Relaxed structures from a DFT study of the reaction SiH2Cl* → SiH2* + Cl* (decomposition of an adsorbed fragment; the group's Cl moves to a surface Si atom that is three or more bonds from its site, and its Si atom bonds to a surface Si atom that is two bonds from its site) at the two atoms of one dimer (Si-SiH2Cl and Si-Cl) on otherwise clean Si(001)-2×1, with one Ge atom just under the site

They can include metastable forms and reference structures, such as a clean host or a free molecule. Learned potentials proposed many of the starting structures, and made any amorphous part.

A slab (Cl2GeH36Si112), relaxed in r2SCAN+rVV10 with the first 64 atoms held:
151
Lattice="15.3748 0 0 0 15.3748 0 0 0 25" pbc="T T F"
H 1.922 0.789 6
H 5.766 0.789 6
H 9.609 0.789 6
H 13.453 0.789 6
H 1.922 3.055 6
H 5.766 3.055 6
H 9.609 3.055 6
H 13.453 3.055 6
H 1.922 4.633 6
H 5.766 4.633 6
H 9.609 4.633 6
H 13.453 4.633 6
H 1.922 6.899 6
H 5.766 6.899 6
H 9.609 6.899 6
H 13.453 6.899 6
H 1.922 8.476 6
H 5.766 8.476 6
H 9.609 8.476 6
H 13.453 8.476 6
H 1.922 10.742 6
H 5.766 10.742 6
H 9.609 10.742 6
H 13.453 10.742 6
H 1.922 12.32 6
H 5.766 12.32 6
H 9.609 12.32 6
H 13.453 12.32 6
H 1.922 14.586 6
H 5.766 14.586 6
H 9.609 14.586 6
H 13.453 14.586 6
Si 1.922 1.922 6.968
Si 5.766 1.922 6.968
Si 9.609 1.922 6.968
Si 13.453 1.922 6.968
Si 1.922 5.766 6.968
Si 5.766 5.766 6.968
Si 9.609 5.766 6.968
Si 13.453 5.766 6.968
Si 1.922 9.609 6.968
Si 5.766 9.609 6.968
Si 9.609 9.609 6.968
Si 13.453 9.609 6.968
Si 1.922 13.453 6.968
Si 5.766 13.453 6.968
Si 9.609 13.453 6.968
Si 13.453 13.453 6.968
Si 0 1.922 8.327
Si 3.844 1.922 8.327
Si 7.687 1.922 8.327
Si 11.531 1.922 8.327
Si 0 5.766 8.327
Si 3.844 5.766 8.327
Si 7.687 5.766 8.327
Si 11.531 5.766 8.327
Si 0 9.609 8.327
Si 3.844 9.609 8.327
Si 7.687 9.609 8.327
Si 11.531 9.609 8.327
Si 0 13.453 8.327
Si 3.844 13.453 8.327
Si 7.687 13.453 8.327
Si 11.531 13.453 8.327
Si 15.319 -0.001 9.68
Si 3.886 3.846 9.689
Si 7.648 3.848 9.69
Si 11.543 3.848 9.708
Si 15.337 3.842 9.694
Si 3.879 7.681 9.673
Si 7.645 7.682 9.682
Si 11.586 7.676 9.657
Si 15.341 7.685 9.666
Si 3.881 11.536 9.672
Si 7.652 11.533 9.669
Si 11.591 11.547 9.67
Si 15.356 11.536 9.688
Si 3.876 15.373 9.702
Si 7.65 15.373 9.704
Si 11.549 15.367 9.699
Si 1.895 0.001 10.945
Si 1.915 7.688 10.926
Si 9.634 7.658 10.899
Si 9.624 11.565 10.901
Si 1.928 3.847 10.957
Si 9.579 3.87 11
Si 1.942 11.526 10.959
Si 9.598 15.354 10.998
Si 5.772 3.85 11.149
Si 13.444 3.832 11.149
Si 5.751 7.669 11.132
Si 13.462 7.682 11.106
Si 5.764 11.542 11.105
Si 13.472 11.554 11.134
Si 13.44 15.368 11.142
Si 5.768 15.372 11.173
Si 9.709 9.609 12.115
Si 1.915 1.919 12.281
Si 9.596 1.925 12.304
Si 1.93 5.782 12.259
Si 9.554 5.815 12.327
Si 1.975 9.592 12.265
Si 9.595 13.414 12.33
Si 1.914 13.456 12.28
Si 13.441 5.772 12.527
Si 5.746 9.619 12.476
Si 13.487 9.609 12.49
Si 5.768 1.934 12.57
Si 13.448 1.907 12.563
Si 5.736 5.764 12.572
Si 5.764 13.427 12.567
Si 13.437 13.46 12.574
Si 7.87 9.613 13.48
Si 0.122 9.572 13.749
Si 11.455 9.624 13.685
Si 0.101 1.797 13.822
Si 11.423 1.808 13.828
Si 3.734 2.028 13.813
Si 7.789 2.023 13.844
Si 3.702 5.695 13.787
Si 0.094 5.809 13.765
Si 11.419 5.818 13.789
Si 3.757 9.67 13.798
Si 3.734 13.342 13.811
Si 11.395 13.486 13.829
Si 0.1 13.57 13.823
Si 7.761 13.325 13.89
Ge 7.75 5.784 13.95
Si 1.016 3.81 14.543
Si 1.039 11.565 14.539
Si 10.508 3.816 14.573
Si 2.858 15.372 14.551
Si 8.68 15.365 14.587
Si 3.187 7.682 14.947
Si 10.768 7.77 14.949
Si 0.78 7.694 15.005
Si 8.373 7.916 15.018
Si 8.456 11.311 14.998
Si 10.848 11.491 14.967
Si 3.225 3.862 15.239
Si 3.25 11.507 15.241
Si 10.899 15.345 15.232
Si 8.313 3.831 15.307
Si 0.635 15.371 15.283
H 0.245 7.703 16.396
H 11.395 11.413 16.353
Si 7.686 9.645 16.548
H 6.197 9.682 16.505
Cl 3.905 7.64 16.9
Cl 11.592 7.822 16.863
H 8.133 9.656 17.968

A slab (Cl2GeH34Si112), relaxed in r2SCAN+rVV10 with the first 64 atoms held:
149
Lattice="15.3748 0 0 0 15.3748 0 0 0 25" pbc="T T F"
H 1.922 0.789 6
H 5.766 0.789 6
H 9.609 0.789 6
H 13.453 0.789 6
H 1.922 3.055 6
H 5.766 3.055 6
H 9.609 3.055 6
H 13.453 3.055 6
H 1.922 4.633 6
H 5.766 4.633 6
H 9.609 4.633 6
H 13.453 4.633 6
H 1.922 6.899 6
H 5.766 6.899 6
H 9.609 6.899 6
H 13.453 6.899 6
H 1.922 8.476 6
H 5.766 8.476 6
H 9.609 8.476 6
H 13.453 8.476 6
H 1.922 10.742 6
H 5.766 10.742 6
H 9.609 10.742 6
H 13.453 10.742 6
H 1.922 12.32 6
H 5.766 12.32 6
H 9.609 12.32 6
H 13.453 12.32 6
H 1.922 14.586 6
H 5.766 14.586 6
H 9.609 14.586 6
H 13.453 14.586 6
Si 1.922 1.922 6.968
Si 5.766 1.922 6.968
Si 9.609 1.922 6.968
Si 13.453 1.922 6.968
Si 1.922 5.766 6.968
Si 5.766 5.766 6.968
Si 9.609 5.766 6.968
Si 13.453 5.766 6.968
Si 1.922 9.609 6.968
Si 5.766 9.609 6.968
Si 9.609 9.609 6.968
Si 13.453 9.609 6.968
Si 1.922 13.453 6.968
Si 5.766 13.453 6.968
Si 9.609 13.453 6.968
Si 13.453 13.453 6.968
Si 0 1.922 8.327
Si 3.844 1.922 8.327
Si 7.687 1.922 8.327
Si 11.531 1.922 8.327
Si 0 5.766 8.327
Si 3.844 5.766 8.327
Si 7.687 5.766 8.327
Si 11.531 5.766 8.327
Si 0 9.609 8.327
Si 3.844 9.609 8.327
Si 7.687 9.609 8.327
Si 11.531 9.609 8.327
Si 0 13.453 8.327
Si 3.844 13.453 8.327
Si 7.687 13.453 8.327
Si 11.531 13.453 8.327
Si 15.321 -0.001 9.679
Si 3.887 3.847 9.688
Si 7.649 3.848 9.689
Si 11.542 3.848 9.707
Si 15.338 3.842 9.694
Si 3.873 7.681 9.676
Si 7.641 7.682 9.68
Si 11.583 7.676 9.656
Si 15.34 7.685 9.668
Si 3.883 11.536 9.671
Si 7.657 11.534 9.671
Si 11.59 11.547 9.671
Si 15.357 11.535 9.689
Si 3.88 15.373 9.7
Si 7.652 15.372 9.704
Si 11.548 15.366 9.7
Si 1.899 0 10.941
Si 1.911 7.689 10.937
Si 9.629 7.654 10.897
Si 9.628 11.563 10.91
Si 1.93 3.846 10.956
Si 9.578 3.871 11
Si 1.944 11.526 10.958
Si 9.599 15.353 11.002
Si 5.773 3.849 11.147
Si 13.443 3.832 11.146
Si 5.747 7.668 11.13
Si 13.46 7.682 11.104
Si 5.767 11.543 11.104
Si 13.471 11.556 11.132
Si 13.441 15.37 11.14
Si 5.77 15.373 11.172
Si 9.707 9.604 12.116
Si 1.918 1.917 12.276
Si 9.596 1.926 12.303
Si 1.933 5.779 12.269
Si 9.552 5.814 12.327
Si 1.979 9.594 12.275
Si 9.596 13.411 12.343
Si 1.919 13.458 12.275
Si 13.431 5.773 12.524
Si 5.746 9.618 12.471
Si 13.482 9.609 12.484
Si 5.77 1.935 12.569
Si 13.449 1.91 12.561
Si 5.739 5.762 12.571
Si 5.765 13.429 12.566
Si 13.445 13.462 12.571
Si 7.865 9.607 13.478
Si 11.459 9.618 13.686
Si 0.104 1.797 13.814
Si 11.424 1.817 13.822
Si 3.736 2.029 13.81
Si 7.789 2.026 13.844
Si 3.71 5.69 13.79
Si 0.078 5.803 13.768
Si 11.414 5.821 13.79
Si 0.108 9.579 13.753
Si 3.766 9.674 13.801
Si 3.736 13.343 13.808
Si 11.412 13.503 13.835
Si 0.106 13.574 13.817
Si 7.757 13.325 13.896
Ge 7.75 5.783 13.951
Si 2.862 -0.001 14.549
Si 1.016 3.811 14.54
Si 1.039 11.566 14.538
Si 10.504 3.821 14.571
Si 8.677 15.367 14.582
Si 0.805 7.693 14.943
Si 3.207 7.682 14.943
Si 10.828 11.499 14.908
Si 10.766 7.77 14.955
Si 8.37 7.915 15.018
Si 8.452 11.308 14.995
Si 3.227 3.86 15.241
Si 3.253 11.511 15.243
Si 10.896 15.359 15.228
Si 0.638 -0.001 15.28
Si 8.312 3.831 15.311
Si 7.675 9.644 16.54
H 6.187 9.687 16.463
Cl 3.921 7.637 16.896
Cl 11.58 7.817 16.872
H 8.089 9.656 17.971
